First-principles data

a-SiO2 (4.1 OH/nm²), reaction OH* + AcOH → OAc* + H2O (AcOH = acetic acid), 1.45 nm² cell, gas at 10 Pa by transition-state theory on r2SCAN+rVV10 (remark: this method missed its lab check on sticking probabilities; one patch of a glass that a learned potential made; the slab has a lower form) => kB T² d ln k/dT for the reaction from the adsorbed state at 250 °C 0.99 eV, log10 of the pre-exponential factor for the reaction from the adsorbed state in s⁻¹ at 250 °C 12.2, lg(k/s⁻¹) for the reaction starting from the adsorbed state, 250 °C 2.7, log10 of the reverse rate constant in s⁻¹ at 250 °C 6.8, log10 of the reaction probability per surface collision at 250 °C -5.5
a-Si3N4 with 4.3 NH2/nm² and 4.3 NH/nm², reaction N-H* + SiH3(nBu) → N-SiH2(nBu)* + H2 (SiH3(nBu) = butylsilane), 1.16 nm² cell, gas at 10 Pa by transition-state theory on rev-vdW-DF2//r2SCAN+rVV10 (remark: this method missed its lab check on sticking probabilities; its edge-sharing tetrahedra may be unusually reactive; one patch of a glass that a learned potential made; the slab has a lower form) => kB T² d ln k/dT for the reaction from the adsorbed state at 250 °C 1.38 eV, lg(k/s⁻¹) for the reaction starting from the adsorbed state, 250 °C -1.7, log10 of the reverse rate constant in s⁻¹ at 250 °C -7.1, log10 of the reaction probability per surface collision at 250 °C -14.3